Simulation summary

HSE06+D3(BJ) predicts that Hf2Sn3S4Se6 (P3m1) has an E_form of -1.0 eV atom⁻¹.
DFT-HSE06 predicts that Rh2CuZn3 (Cmmm) (on the lattice of Rh2AgZn3) has a density of electronic states g(E) within roughly 0.2 eV on either side of the Fermi level of 0.130 states/eV per atom.
r²SCAN+SOC predicts that TiPd2Cu (I4/mmm) has a density of electronic states g(E) within roughly 0.2 eV on either side of the Fermi level of 0.462 states/eV per atom and a mean magnitude of the group velocity on the Fermi surface of 4.224 10⁵ m/s.
DFT-HSE06 predicts that tetragonal YC2 (+2% (001) biaxial strain, out-of-plane dimension fixed) has a wavenumber of the lowest-lying optical phonon at the Brillouin zone centre (negative if imaginary) of 298.5 cm⁻¹.
evGW0@r²SCAN gives YAgOS (R-3m) (fixed YAgOSe cell) a theoretical minimum direct band gap of 1.879 eV.
DFT-r2SCAN gives Cs2Rb2OI2 (I4/mmm) a theoretical band gap of 1.6 eV.
As measured, CaO (cubic, Fm-3m) has a density of 3.4 g/cm³ (293 K). DFT-HSE06 predicts that CaO (P42/mnm) has a ρ of 2.531 g/cc, a mean nearest-neighbour distance of 2.240 angstrom, an a-axis length of 6.242 angstrom, a unit-cell parameter c of 3.778 angstrom and an avg. NN distance at the Ca site (4 neighbors) of 2.255 angstrom.
DFT-HSE06 predicts that Ga2Al3As3Sb2 (Imm2) (ε_biax = -1.5% in the (001) plane) has a largest As–ligand distance in the first coordination shell of 2.482 angstrom and a (001) out-of-plane strain of 1.357 %.